HSE06 hybrid DFT run on sodium lithium magnesium selenide (NaLiMgSe2) [I-4m2] finished: enthalpy of formation = -1.28 eV atom⁻¹
MACE-MPA-0 (machine-learned potential) run on silver cadmium lead oxide (Ag2CdPbO4) [I-42m] finished: enthalpy of formation = -0.66 eV atom⁻¹